Computed values

At the ωB97M-V//ωB97X-D3(BJ) level, gaseous ScCp2(SiH3) (name: bis(cyclopentadienyl)(silyl)scandium) shows a Si 3p component of the MO emptied upon vertical ionization of 56 %, a Sc 3d component of the MO emptied upon vertical ionization of 16 %, a H 1s component of the MO emptied upon vertical ionization of 10 %, a Si 3s component of the MO emptied upon vertical ionization of 6 %, a Sc 4s component of the MO emptied upon vertical ionization of 5 % and an RMS radius of the vertically ionized orbital of 1.8 Å.